Calculated properties

When the (10-12) surface of SrCaAu2As2 [P-3m1] is calculated with r2SCAN+rVV10, the surface energy is 0.9 J/m2.

When the (118) surface of Mn2TiSi [I4/mmm] is calculated with r2SCAN, the surface energy is 2.0 J/m2.

We ran r2SCAN on the (0001) surface of Mn2Co2Si [R-3m] and found that its surface energy is 2.2 J/m2.

When the (411) surface of MgTe [I-43m] is calculated with r2SCAN+rVV10, the surface energy is 0.4 J/m2.